HSE06 ΔSCF on r2SCAN+rVV10 geometries gives a surface Hf atom (bonded to 6 O, and to N of the adsorbate; 3.1 Å below the adsorbate-free surface's top heavy atom) beside the adsorbed product of the step O-H* + O-Hf(C5H5)(NMe2)2* → (O)2Hf(C5H5)(NMe2)* + HNMe2 (earlier: HfCp(NMe2)3 binds at O-H and loses NMe2 as HNMe2) on amorphous HfO2 bearing 6.7 OH groups per square nanometer (coverage 0.84 per nm²) (remark: its lab check passed, but had no case like this; one small patch, and a learned potential made the glass; the product may have lower forms; less sure for a transition metal in a compound) a core-level Hf 4f7/2 binding-energy shift (relative to the substrate's own line) of 0.46 eV.